Hf11Ge5O32 (P2) | HSE06 | calculated band gap 5.7 eV
AgHgI3 (Cc), no spin | r²SCAN+rVV10 | calculated band gap 1.5 eV